According to r²SCAN+rVV10, CsGdS2 (space group R-3m) has a vibrational free energy (50 K) of 27 meV/atom, a vibrational free energy (100 K) of 21 meV/atom, a vibrational free energy (200 K) of -2 meV/atom, a vibrational free energy (298 K) of -36 meV/atom, a vibrational free energy (600 K) of -184 meV/atom and a vibrational free energy (1000 K) of -440 meV/atom.